HSE06 ΔSCF predicts that a Si atom (bonded to 3 Si at 2.34 to 2.35 Å; 0.0 Å from the defect's centre; 0.7 Å into the Si from the interface) at a Si dangling bond (backed by three Si, a model of the Pb1 centre) (charge -1; 0.7 Å into the Si from the interface) in a stack of SiO2 on Si(001) (model 3) (remark: atoms' shifts narrowly missed their lab check; one small model of the interface; the frozen core made Si's shifts 12% too large in test molecules) has a core-level Si 2p binding-energy shift (relative to the mean line inside the Si without the defect) of -1.70 eV.